{"formula": "InGaZnO₄ in the amorphous state", "case": "O atom (neighbours Ga at 2.05 Å (which has 6 O), Zn at 2.05 Å (5 O), Ga at 2.09 Å (4 O), In at 2.15 Å (5 O); 2.85 Å from the defect) at an O vacancy (charge 0; the missing O was bonded to 2 Ga and 1 Zn; nearest metals Ga at 1.6 Å, Zn at 1.6 Å, Ga at 1.7 Å, Zn at 3.1 Å and In at 3.3 Å)", "xc": "DFT-r2SCAN", "remark": "not checked against measurements; a learned potential made the glass; with the core hole its sign may differ", "O 1s binding energy shift in the initial-state approximation, relative to the O mean in the pristine film [eV]": 0.18, "initial-state O 1s core-level shift (CLS) from the same atom's binding energy in the pristine structure [eV]": 0.79}
{"formula": "gaseous TeI", "case": "name: tellurium monoiodide", "xc": "ωB97M-V//ωB97X-D3(BJ)", "weight of Te-centered 5p orbitals in the relaxed anion's excess-electron orbital [%]": 90, "weight of I-centered 5p orbitals in the relaxed anion's excess-electron orbital [%]": 9, "rms radius of the added electron's orbital at the anion equilibrium geometry [Å]": 1.9}
{"formula": "a-HfO₂ (6.7 OH/nm²)", "case": "reaction [C5H7O2]* + Hf(MeCp)2Me(OMe) → Me* + [C5H7O2]Hf(MeCp)2(OMe)* (Hf(MeCp)2Me(OMe) = methoxo(methyl)bis(methylcyclopentadienyl)hafnium) at a full inhibitor layer of acetylacetone (enol) (bound by Hacac + OH* → C5H7O2* + H2O; 3.3 per nm²), in-plane cell area 1.19 nm²", "xc": "HSE06-D3(BJ)//r2SCAN+rVV10", "remark": "not checked against measurements; a product has no bond to the surface, and might desorb; one patch of a glass that a learned potential made", "E(adsorbed products) − E(separated reactants) [eV]": -0.01}
{"formula": "Sn-doped wurtzite Zn₀.₆₇Mg₀.₃₃O with Sn on 4.17% of cation sites and charge-compensating vacancies on 4.17% of cation sites", "case": "fully relaxed Zn₂₈Mg₁₆Sn₂O₄₈ supercell, one special quasi-random structure", "xc": "DFT-r2SCAN", "remark": "not checked against measurements", "a-axis lattice constant [Å]": 3.291, "lattice constant c [Å]": 5.041}
{"formula": "Mo(110), with half a layer of O in threefold hollows (2×1)", "case": "F atom (bonded to 2 Mo of the surface; F-surface Mo 2.08 to 2.20 Å) of reacted NF3 (split into N (on Mo) and 3 × F (on Mo)), coverage 0.89 per nm²", "xc": "PBEsol ΔSCF on r2SCAN+rVV10 geometries", "remark": "not checked against measurements; other products may be lower", "ΔBE(F 1s) vs. F bonded to N in NF₃(g) (adsorbate-free surface work function Φ added) [eV]": -6.02}
{"formula": "one lithium atom on an unsupported 1H-MoS₂ monolayer with two neighbouring sulfur vacancies on the upper side", "xc": "HSE06+rVV10 on r2SCAN+rVV10 geometries", "remark": "the same calculation in r2SCAN+rVV10 missed its lab check", "depth of the deepest binding site below the free-atom energy (positive if bound) [eV]": 2.90, "energy of the transition state for crossing the sheet, with the free atom as zero [eV]": 1.78, "energy of the most strongly bound site measured from the adatom state on the pristine sheet [eV]": -0.98, "transition-state energy of through-layer migration, adatom on the pristine layer as reference [eV]": 3.71}
{"formula": "bare (111) face of copper", "case": "reaction Hf(NMe2)4 → C8H23HfN4* + H* (by C-H scission; Hf(NMe2)4 = tetrakis(dimethylamido)hafnium) at a full inhibitor layer of 1,2,4-triazole (bound by triazole → C2H2N3* + ½ H2; 5.4 per nm²), supercell area 1.48 nm², p_gas = 10 Pa", "xc": "transition-state theory on optB88-vdW//r2SCAN+rVV10", "remark": "not checked against measurements; assumes that the H is carried off; the inhibitors move aside, over an unknown barrier; with estimated vibrations", "log10(r_net / s⁻¹) per site at 150 °C, competing reactions neglected": -3.4, "log10(r_net / s⁻¹) per site at 250 °C, competing reactions neglected": -0.3, "log10(r_net / s⁻¹) per site at 350 °C, competing reactions neglected": 0.5}
{"formula": "gaseous MnMe2", "case": "name: dimethylmanganese", "xc": "ωB97M-V//ωB97X-D3(BJ)", "multiplicity of the electronic ground state": 6}
{"formula": "polar orthorhombic (Pca21) ZrO2 with Y on 12.5% of the cation sites and Mo on 6.25% of the cation sites", "case": "stress-free, one quasi-random Zr26Y4Mo2O64 cell, single domain, axis 1 the long one and 3 along the polarization as counted from fluorite", "xc": "r2SCAN+rVV10", "frozen-ion piezoelectric stress coefficient e33 [C/m2]": 0.62, "e33 − e33^(0), with e33^(0) the clamped-ion term [C/m2]": -2.59, "elastic constant C33 without internal-strain relaxation [GPa]": 416}
{"formula": "CuTiSi", "sg": "Pnma", "case": "r2SCAN-relaxed structure, b < a < c", "xc": "DFT-HSE06", "resistivity–mean free path product for transport along a, constant-λ approximation [×10⁻¹⁶ Ω m²]": 14.4, "product of bulk resistivity and electron mean free path for current along b, with constant mean free path [×10⁻¹⁶ Ω m²]": 22.4, "ρ₀λ product along c (constant mean free path approximation) [×10⁻¹⁶ Ω m²]": 24.0, "product of bulk resistivity and electron mean free path ρ_0λ (constant λ, conductivity averaged over directions) [×10⁻¹⁶ Ω m²]": 19.3}
{"formula": "an isolated pair of neutral Li and Cl atoms", "case": "lowest electronic state found, relative to the separate atoms", "xc": "scalar-relativistic Hartree-Fock", "remark": "not checked against measurements", "pair potential V(r) at r = 0.05 Å [eV]": 10457.5, "pair potential V(r) at r = 0.07 Å [eV]": 6683.9, "pair potential V(r) at r = 0.1 Å [eV]": 3987.2, "pair potential V(r) at r = 0.125 Å [eV]": 2812.8, "pair potential V(r) at r = 0.15 Å [eV]": 2087.7, "pair potential V(r) at r = 0.2 Å [eV]": 1282.8}
{"formula": "zinc-blende GaAs", "sg": "F-43m", "case": "vacancy of As next to a vacancy of Ga, in its lowest form at each charge", "xc": "DFT-HSE06", "hydrostatic strain-induced shift in formation energy for charge state q = -2 at ΔV/V = -1.5%, with E_F at the valence band maximum [meV]": -184, "hydrostatic strain-induced shift in formation energy for charge state q = -2 at ΔV/V = +1.5%, with E_F at the valence band maximum [meV]": 151, "change in defect formation energy at -2% biaxial strain in the (001) plane, most favorable orientation, charge state -2, Fermi level at the VBM [meV]": -646, "change in defect formation energy at +2% biaxial strain in the (001) plane, most favorable orientation, charge state -2, Fermi level at the VBM [meV]": -163, "change in defect formation energy at -1% strain under uniaxial stress along [110] for charge state -2, most favorable orientation, Fermi level at the VBM [meV]": -279, "change in defect formation energy at +1% strain under uniaxial stress along [110] for charge state -2, most favorable orientation, Fermi level at the VBM [meV]": -39}
{"formula": "reaction 5/2 RuSi(s) + Ru(CO)5(g) → 5/2 SiO2(s) + 7/2 Ru(s) + 5 C(s)", "xc": "rev-vdW-DF2", "remark": "this method missed its lab check, putting depositions too far uphill", "reaction energy without zero-point or thermal corrections [eV]": -12.07, "Δ_rG at 200 °C, p_i = 1 bar for every gas [eV]": -10.03, "Δ_rG at 300 °C, p_i = 1 bar for every gas [eV]": -9.64, "Δ_rG at 400 °C, p_i = 1 bar for every gas [eV]": -9.24}
{"formula": "gas-phase dissociative electron attachment e⁻ + GeEt2 → GeEt + C2H5⁻", "xc": "r2SCAN-D4//ωB97X-D3(BJ)", "remark": "not checked against measurements", "E_th (thermochemical, 0 K) [eV]": 2.77}
{"formula": "ZrO₂", "sg": "P4₂/nmc", "case": "W_Zr", "xc": "DD-RSH-CAM", "ZPL energy for hole capture by the +1 charge state [eV]": 3.96, "d_FC (hole capture, initial charge state +1) [eV]": 1.23, "mean phonon energy ħω for hole capture at q = +1 [meV]": 76, "lower bound on the Huang–Rhys factor S for hole capture in charge state +1": 16.2, "classical activation energy for non-radiative capture of a hole by the defect with charge +1 [eV]": 1.52, "PL peak position for radiative hole capture by the +1 charge state [eV]": 2.73}
{"formula": "reaction Ni(EtCp)2* → Ni(cyclo[C(CHCH3)CHCHCHCH])(EtCp)* + H* on Al/Ni-terminated NiAl(110) precovered with 12.2 Al per nm²", "case": "slab cell with a surface area of 1.64 nm²", "xc": "rev-vdW-DF2", "remark": "this method missed its lab check on clean surfaces' barriers; it binds differently on the clean surface", "change in transition-state energy from the clean surface, with both energies relative to the gas [eV]": -0.31}
{"formula": "α-cristobalite SiO₂ (101) with silanol number α_OH = 4.9 nm⁻² (single silanols)", "case": "surface O atom (bonded to H and Si, and to Mg of the adsorbate; level with the adsorbate-free surface's top heavy atom) beside the adsorbed product of the step O-Mg(C5H5)* + NH3 → O-Mg(NH2)* + CpH (earlier: MgCp2 binds at O-H and loses Cp as CpH), surface coverage 0.61 nm⁻²", "xc": "r2SCAN+rVV10", "remark": "the product may have lower forms", "bonded O–H distance [Å]": 0.96, "bonded O–Si distance [Å]": 1.66, "bond length between surface O and adsorbate Mg [Å]": 2.06}
{"formula": "monoclinic (P21/c) HfO2 with Be on 3.12% of the cation sites and compensating vacancies on 1.56% of the O sites", "case": "clamped to the polar phase's (001) plane at -2% biaxial strain, in its own lowest orientation, one quasi-random Hf31BeO63 cell", "xc": "DFT (LDA)", "remark": "not checked against measurements", "average clamped static dielectric constant": 16.5, "static permittivity normal to the film at fixed strain, with its long axis along the film's normal and its twofold axis in the film's plane": 14.2, "ε_∞ (mean)": 4.94, "smallest principal component of the clamped static dielectric tensor": 14.0, "intermediate principal value of the clamped static dielectric tensor": 17.6, "greatest principal value of the static relative permittivity tensor at zero strain change": 18.1}
{"formula": "amorphous InGaZnO_x (In/Ga/Zn molar ratio 4/1/1)", "case": "O atom (neighbours Zn at 1.91 Å (which has 4 O), In at 2.10 Å (6 O), In at 2.24 Å (5 O), In at 2.36 Å (6 O); 3.84 Å from the defect) at an O vacancy holding one H (charge -1; as H on metal; the missing O was bonded to 2 In and 2 Ga; nearest metals Ga at 1.8 Å, Ga at 2.2 Å, In at 2.3 Å, In at 2.3 Å and Ga at 3.4 Å)", "xc": "LAK ΔSCF on r2SCAN geometries", "remark": "not checked against measurements; a learned potential made the glass; the structure isn't a minimum in HSE06; it may ionize in a larger cell; metals trap two of the electrons, and in HSE06 such forms are almost never as stable as charge +1; without the cell's charged background, about 0.2 eV higher per unit of positive charge", "O 1s XPS binding energy shift vs. the mean over O atoms in the defect-free film [eV]": -0.03}
{"formula": "w-AlN:Lu with Lu at 8.33% of cation sites", "case": "Al₄₄Lu₄N₄₈ SQS (one configuration), (0001) film strained biaxially by +1%, homogeneous +P to -P or reverse switching through the layered hexagonal structure", "xc": "r2SCAN+rVV10", "remark": "not checked against measurements", "polarization reversal barrier [meV per formula unit]": 328.3, "energy difference between the reversed and initial states at fixed dopant positions [meV per formula unit]": 0.3, "spontaneous polarization P_s (half the switched charge along c) [μC/cm²]": 123.1}
{"formula": "F on O's site in amorphous In-Ga-Zn oxide (In:Ga:Zn = 2:1:3)", "case": "at an O site originally bonded to Ga at 1.78 Å, Zn at 1.88 Å, Zn at 1.97 Å, Fermi level at the conduction band minimum, against ½F2 and ½O2", "xc": "DFT-r2SCAN", "remark": "a learned potential made the glass; not checked against measurements; one site in one model", "formation energy of the defect in the +1 charge state [eV]": -1.23}
{"formula": "dissociation of adsorbed CH₃CHCH into adsorbed CH₃CCH and H on Mo/Si-terminated tetragonal MoSi₂(110)", "xc": "harmonic transition-state theory on optB88-vdW//rev-vdW-DF2", "remark": "the same calculation in rev-vdW-DF2 missed its lab check on barriers", "decadic logarithm of the forward rate coefficient in s⁻¹ at 200 °C": 10.3, "decadic logarithm of the forward rate coefficient in s⁻¹ at 300 °C": 10.7, "decadic logarithm of the forward rate coefficient in s⁻¹ at 400 °C": 11.0, "common logarithm of the rate constant of the back reaction in s⁻¹ per site, at 300 °C and unit coverages": 6.1}
{"formula": "zinc-blende SiGe", "sg": "F4̄3m", "case": "Oᵢ–Hᵢ complex, an ordered alloy, charge -1, Cs symmetry, local vibrational mode: the 8th highest of 8, mostly of atoms other than the defect's H and O, in a phonon gap", "xc": "DFT-r2SCAN", "remark": "its lab check passed, but had no case like this", "ν_harm [1/cm]": 254, "harmonic vibrational frequency with ¹⁸O substituted for ¹⁶O at the defect O atom [1/cm]": 253}
{"formula": "gaseous ScCl⁻", "case": "doublet, anion of: scandium monochloride", "xc": "ωB97X-D3(BJ)", "zero-point energy E_ZP [eV]": 0.020, "harmonic wavenumber (ω_e) [1/cm]": 320}